formula & symmetry & system & functional & remark & ionization potential (IP) [eV] & experiment \\
\hline
CaF$_2$ & Pnma, no. 62 & (001) slab, 7.0 Å thin film & LDA & - & 8.43 & CaF2 (Fm-3m): ionisation energy 11.96 eV (printed as work function, Fermi energy plus half the gap) \\
HfZrS4 & C2/m & sheet, 1 layer & PBE+D3(BJ) & - & 6.36 & - \\
SrCdGeTe4 & - & (100) film, about 13 Å thick (on the ordered crystal's own axes), with Se for the outermost Te & LDA & - & 5.60 & - \\
TaSrNO$_2$ & Pmc2$_1$, no. 26 & (010) slab, 5.7 Å thin film & r²SCAN & - & 3.79 & - \\
Sb$_4$Se$_3$Te$_3$ & P2/m, no. 10 & ultrathin sheet, layer count 2 & r2SCAN+rVV10 & - & 5.06 & - \\
MgGeAs$_2$ & Pna2$_1$, no. 33 & (010) slab, 8.4 Å thin film & PBE+D3(BJ) & - & 5.21 & - \\
Si$_3$C & P3m1, no. 156 & (11$\bar{2}$0) slab, 6.8 Å thin film & PBE+D3(BJ) & - & 4.85 & - \\
Au$_2$RbCsSe$_2$ & - & thin film exposing the (010) face, thickness: approx. 11 Å, indexing: ordered cell, substitution: Ag for outermost Rb & RPBE & - & 4.46 & - \\
SnSiGe$_2$ & P3m1, no. 156 & (11$\bar{2}$0) slab, d$_{slab}$ = 4.1 Å, hydrogen termination & PBEsol & - & 5.43 & - \\
wurtzite InN & - & (11$\bar{2}$0) slab, 7.1 Å thin film & PBE & - & 5.43 & - \\
SiGe & Imm2 & (010) surface, 19.4 Å film, hydrogen-capped & RPBE & - & 4.27 & - \\
wurtzite AlP & P63mc & (10-10) surface, 6.7 Å film & PBE & - & 5.76 & - \\
InTe & - & ultrathin sheet & r²SCAN & - & 5.27 & - \\
In$_2$SeS & Cm, no. 8 & ultrathin sheet, layer count 2 & PBE+D3(BJ) & doubtful & 5.63 & - \\
SnGe$_3$AsS$_2$Cl & Pm, no. 6 & ultrathin sheet, 1 monolayer & LDA & doubtful & 4.52 & - \\
InSc$_2$YN$_4$ & I$\bar{4}$m2, no. 119 & (100) slab, 11.6 Å thin film & r²SCAN & - & 3.81 & - \\